When BiGe2Te4 in Cmcm is calculated with r2SCAN+rVV10, the field gradient Vzz (Bi) is 11.0 ×10²¹ V/m², the field gradient's asymmetry (Bi) is 0.07, the quadrupole coupling size (Bi) is 112 MHz, the highest NQR line (Bi) is 18.7 MHz, the field gradient Vzz (Ge) is -3.28 ×10²¹ V/m² and the field gradient's asymmetry (Ge) is 0.13.
We ran DFT-r2SCAN on Zr2Cr2Ge2C in C2/m and found that its states at the Fermi level is 0.60 per eV per atom.